DFT results

Crystal  Space group  System  experiment  Functional  Remark  Work function φ [eV]
IrPtGe2  Pmn21  (100)-oriented surface, d_slab = 5.5 Å  -  rev-vdW-DF2  -  4.88
NiCu2  Fm-3m  (110)-oriented surface, d_slab = 11.3 Å  -  DFT-LDA  -  5.16
AlBP2  C2/m  (100) surface, 17.7 Å film  -  r2SCAN meta-GGA  -  5.32
C54 titanium disilicide  Fddd  (001)-oriented surface, d_slab = 10.7 Å  TiSi2 (Fddd): work function 4 eV (approximate mid-value of reported values)  DFT-LDA  -  3.70
CdIn2  -  (001)-oriented film, ~8 Å thick ({111} of the parent cubic lattice)  -  r2SCAN meta-GGA  -  4.15
L21 CrCo2Al  -  (110)-oriented surface, d_slab = 8.0 Å  -  GGA-PBEsol  doubtful  4.95
HfTi2N3  I4/mmm  (110)-oriented surface, d_slab = 6.5 Å  -  AM05  -  2.44
silicon ditelluride  -  In_Si in a sheet, 25% In substitution  -  SCAN  doubtful  5.07
calcium boride  Pm-3m  (110)-oriented surface, d_slab = 11.7 Å  CaB6 (Pm-3m): work function 2.9 eV (thermionic emission)  rSCAN  -  5.24
naquite (iron monosilicide)  -  (001)-oriented surface, d_slab = 11.1 Å  -  GGA-PBE  doubtful  4.56
In  Im-3m  (110) surface, 7.9 Å film  In (tetragonal, I4/mmm): work function 4.12 eV  DFT-LDA  -  4.03
RuAl2  I4/mmm  (110)-oriented surface, d_slab = 8.9 Å  -  r2SCAN meta-GGA  -  4.46
ordered Zr0.5Ti0.5N  P4/mmm  (110)-oriented surface, d_slab = 6.6 Å  -  DFT-LDA  -  2.89
RhAl3  P4/mmm  (110)-oriented surface, d_slab = 8.0 Å  -  WC  -  4.38
iron sesquioxide  R-3c  (10-11)-oriented surface, d_slab = 7.8 Å  Fe2O3 (γ, spinel type, Fd-3m): work function 3.9 eV  vdW-DF-C09  -  5.10
HfAl  P-6m2  (11-20)-oriented surface, d_slab = 6.1 Å  -  GGA-PBE  -  3.32